harmonic transition-state theory on RPBE//rev-vdW-DF2 gives the reaction CoCp2* → Co(cyclo[CCHCHCHCH])(Cp)* + H* on Co/Si-terminated CoSi(100) precovered with 6.4 Cl per nm² (1.56 nm² cell) (remark: any barrier to entering the layer is left out; may be too fast, as any rise to the separated fragments isn't counted) a log10(reaction probability per collision from the gas) at 300 °C, site blocking by the layer ignored of -11.6.
r²SCAN+rVV10 gives polar orthorhombic (Pca21) HfO$_{2}$ with Y on 6.25% of the cation sites and Ta on 6.25% of the cation sites ((001) film at +2% biaxial strain, one quasi-random Hf28Y2Ta2O64 cell, uniform polarization reversal with the polar and spacer layers swapping roles) (remark: this method missed its lab check; the path passes a structure below both polar states; real films switch at far lower fields) a forward intrinsic coercive field (maximum-slope estimate from the switching path) of 21.1 MV/cm and an intrinsic coercive field from the maximum slope of the switching path, backward of 24.3 MV/cm.
PBEsol ΔSCF on r²SCAN+rVV10 geometries gives a Ta atom (in C6H18N3Ta; bonded to 3 N, and to 2 O of the surface) of the adsorbed product of the step O-H* + O-Ta(NMe2)4* → (O)2Ta(NMe2)3* + HNMe2 (earlier: Ta(NMe2)5 binds at O-H and loses NMe2 as HNMe2) on amorphous SiO$_{2}$ with 4.1 OH groups/nm² (coverage 0.69 per nm²) (remark: not checked against measurements; one small patch, and a learned potential made the glass; the surface is metastable, as it has a lower form; the product may have lower forms; less sure for a transition metal in a compound) a core-level Ta 4f7/2 binding-energy shift relative to Ta bonded to 5 N in gaseous Ta(NMe2)5 of 1.13 eV.
DFT (r2SCAN) gives PtAl$_{2}$ (platinum dialuminide) [Fm$\bar{3}$m, #225] (fluorite-type structure, in tension along [210], other stresses relaxed) a lateral strain ε$_{lat}$ normal to the plane containing the load axis and [001] at 1% longitudinal tensile strain of -0.3 %, a lateral strain ε$_{lat}$ normal to the plane containing the load axis and [001] at 2.5% longitudinal tensile strain of -0.8 %, a lateral strain ε$_{lat}$ normal to the plane containing the load axis and [001] at 5% longitudinal tensile strain of -1.5 % and a lateral strain ε$_{lat}$ normal to the plane containing the load axis and [001] at 7.5% longitudinal tensile strain of -2.2 %.
TASK predicts that near-interfacial V_O (H added) in HfO$_{2}$/Si(001) (1.1 Å into the amorphous HfO2 from interface 1, the upper (001) face of Si against HfO2) (remark: one site in one model; includes a wider rearrangement of the stack; its depth differs with its charge; the same calculation in HSE06 missed its lab check) has an ε(+1/-1) − E$_{VBM}$, Si of 0.93 eV.
hybrid DFT (HSE06) predicts that technetium at the zirconium position in monoclinic zirconia [P2$_{1}$/c, #14] (charge -1, spin 1, about C1 symmetry, nucleus: O with 2 Zr at 2.04 to 2.13 Å and 1 Tc at 2.10 Å, 2.1 Å from the atom with the most spin) has an oxygen-17 hyperfine interaction tensor eigenvalue closest to zero of -2.30 MHz, a principal component of A(¹⁷O) with the second-largest magnitude of 3.49 MHz, a largest-magnitude principal value of the ¹⁷O hyperfine tensor of 5.50 MHz and a core spin-polarisation contribution to A$_{iso}$(¹⁷O) of 0.94 MHz.
rev-vdW-DF2 predicts that the reaction H$_{2}$O* + Cl* → HCl* + OH* on Ir(111) precovered with 7.8 Cl per nm² (1.03 nm² cell) (remark: the barrier may be too high, as the path starts above the reactants' lowest state; the search may have missed a lower arrangement of the layer) has a TS O···H distance (bond cleavage) of 1.21 Å, a TS H···Cl distance (bond formation) of 1.55 Å, an abs(ν$_{imag}$) at the TS, rigid slab of 597 1/cm, a Q$_{ads}$^TS (Bader, net) of -0.43 e and a zero-point energy contribution to the forward activation barrier of -0.17 eV.
hybrid DFT (HSE06) predicts that magnesium at the aluminum position paired with gallium at the aluminum position in theta-alumina [C2/m, #12] (charge +1, spin 1, on the Al site with 4 O at a mean 1.77 Å and the Al site with 6 O at a mean 1.93 Å, about C1 symmetry, nucleus: Ga with 4 O at 1.81 to 1.85 Å, part of the defect, 4.24 Å from the atom with the most spin) (remark: the isotropic part lacks core polarization) has an isotropic hf interaction constant a of ⁶⁹Ga of -1.48 MHz and a dipolar hyperfine coupling T(⁶⁹Ga) (A∥ = A$_{iso}$ + 2T) of 0.14 MHz.